Computed values

Compound; Space group; Theory; Result
SrCaAu2; Fm-3m; r²SCAN; "hyperbolic bandwidth 0.00 eV; CIE 1976 a,b chroma 25; perceptual lightness L* 69; a* (CIE 1976 L*a*b*) 21; b* component in CIE L*a*b* color space 13; plasma energy (minimum over polarisation directions) 6.12 eV"
NaAuIn2; Cmcm; r²SCAN; "hyperbolic bandwidth 0.00 eV; CIE 1976 a,b chroma 2; perceptual lightness L* 82; a* (CIE 1976 L*a*b*) 2; b* component in CIE L*a*b* color space 0.00; plasma energy (minimum over polarisation directions) 3.76 eV"
TlTe3; Cmcm; r2SCAN+rVV10; "hyperbolic bandwidth 2.43 eV; CIE 1976 a,b chroma 9; perceptual lightness L* 87; a* (CIE 1976 L*a*b*) -3; b* component in CIE L*a*b* color space 9; plasma energy (minimum over polarisation directions) 0.34 eV"
BaCd2Ge2; I4/mmm; r2SCAN+rVV10; "hyperbolic bandwidth 0.00 eV; CIE 1976 a,b chroma 1; perceptual lightness L* 76; a* (CIE 1976 L*a*b*) -1; b* component in CIE L*a*b* color space 0.00; plasma energy (minimum over polarisation directions) 2.92 eV"
ScZrSi4; Amm2; r²SCAN; "hyperbolic bandwidth 0.00 eV; CIE 1976 a,b chroma 4; perceptual lightness L* 79; a* (CIE 1976 L*a*b*) 0.00; b* component in CIE L*a*b* color space 4; plasma energy (minimum over polarisation directions) 2.81 eV"
Mg2PdSi; F-43m; r²SCAN; "hyperbolic bandwidth 0.00 eV; CIE 1976 a,b chroma 3; perceptual lightness L* 78; a* (CIE 1976 L*a*b*) 0.00; b* component in CIE L*a*b* color space -3; plasma energy (minimum over polarisation directions) 3.18 eV"
AcBiTe4; P4/nmm; r2SCAN+rVV10; "hyperbolic bandwidth 1.92 eV; CIE 1976 a,b chroma 9; perceptual lightness L* 79; a* (CIE 1976 L*a*b*) 1; b* component in CIE L*a*b* color space 9; plasma energy (minimum over polarisation directions) 0.42 eV"
SrCaAl4; F-43m; r²SCAN; "hyperbolic bandwidth 0.00 eV; CIE 1976 a,b chroma 10; perceptual lightness L* 79; a* (CIE 1976 L*a*b*) 8; b* component in CIE L*a*b* color space -6; plasma energy (minimum over polarisation directions) 5.56 eV"
Nb5Sb4; I4/m; r²SCAN; "hyperbolic bandwidth 0.00 eV; CIE 1976 a,b chroma 2; perceptual lightness L* 75; a* (CIE 1976 L*a*b*) 0.00; b* component in CIE L*a*b* color space 2; plasma energy (minimum over polarisation directions) 2.59 eV"
WC-type ZrSe; -; r²SCAN; "hyperbolic bandwidth 0.00 eV; CIE 1976 a,b chroma 2; perceptual lightness L* 74; a* (CIE 1976 L*a*b*) 1; b* component in CIE L*a*b* color space 2; solar absorptance of a flat surface 53 %"
YNiBN; P4/nmm; r²SCAN; "hyperbolic bandwidth 0.00 eV; CIE 1976 a,b chroma 7; perceptual lightness L* 65; a* (CIE 1976 L*a*b*) -7; b* component in CIE L*a*b* color space 2; plasma energy (minimum over polarisation directions) 4.38 eV"
YBC; Cmcm; r2SCAN+rVV10; "hyperbolic bandwidth 0.00 eV; CIE 1976 a,b chroma 11; perceptual lightness L* 73; a* (CIE 1976 L*a*b*) -5; b* component in CIE L*a*b* color space 10; plasma energy (minimum over polarisation directions) 3.32 eV"
HfMoTe; P4/nmm; r2SCAN+rVV10; "hyperbolic bandwidth 0.10 eV; CIE 1976 a,b chroma 1; perceptual lightness L* 76; a* (CIE 1976 L*a*b*) 1; b* component in CIE L*a*b* color space 0.00; plasma energy (minimum over polarisation directions) 1.61 eV"
ScPdGa; Pnma; r²SCAN; "hyperbolic bandwidth 0.00 eV; CIE 1976 a,b chroma 4; perceptual lightness L* 75; a* (CIE 1976 L*a*b*) 2; b* component in CIE L*a*b* color space 4; plasma energy (minimum over polarisation directions) 3.73 eV"
PdGa5; I4/mcm; r²SCAN; "hyperbolic bandwidth 0.00 eV; CIE 1976 a,b chroma 1; perceptual lightness L* 88; a* (CIE 1976 L*a*b*) -1; b* component in CIE L*a*b* color space 0.00; plasma energy (minimum over polarisation directions) 3.86 eV"
Pd3Se8; R-3; r²SCAN; "hyperbolic bandwidth 0.00 eV; CIE 1976 a,b chroma 4; perceptual lightness L* 70; a* (CIE 1976 L*a*b*) 0.00; b* component in CIE L*a*b* color space 4; plasma energy (minimum over polarisation directions) 2.78 eV"